Calculated properties

| formula | space group | case | functional | remark | result |
|---|---|---|---|---|---|
| Pd2Cd3HgAl2 | Pm | - | MACE-MPA-0 (machine-learned potential) | - | shear modulus (Hill average) 18.67 GPa; Young's modulus (Hill average) 50.30 GPa; highest zone-centre vibration of the computed cell 274.1 cm⁻¹; energy of mixing from PdCd2Al and PdHg2Al in the Pm structure 11.89 meV/atom; Poisson's ratio (Hill average) 0.347; longitudinal speed of sound in a polycrystal 3.053 km/s |
| rock-salt SnAs | Fm-3m | (001) surface, 17.1 Å film | GGA-PBEsol | - | work function 4.39 eV |
| TiNbGeSi3 | C2 | (100) face, t_film = 6.3 Å | GGA-PBEsol | - | density of states within about 0.2 eV of the Fermi level 0.607 states/eV per atom |
| ordered SnSe1.25S0.75 | Cm | - | PW91 | doubtful: it includes the strain energy of another functional's geometry | energy of mixing from SnS2 and SnSe2 in the Fd-3m structure 3.699 meV/atom |
| SnPbSi2Ge4 | Pm | - | GGA-PBE | - | mean distance from Si to its 4 nearest neighbours 2.503 Å; mean distance from Pb to its 4 nearest neighbours 2.695 Å |
| ScNi2 | Fd-3m | Cu on the Ni site (Cu(Ni)), dopant: Cu, 6.25% | GGA-PBE | - | density of states within about 0.4 eV of the Fermi level 0.799 states/eV per atom |
| CrTaO4 | I41md | (110) face, t_film = 4.6 Å | r2SCAN+rVV10 | - | net moment 0.50 μB per atom |
| Li4La4SiGe5 | Cm | - | PET-MAD-S 1.6 (machine-learned potential) | - | bulk modulus 57 GPa |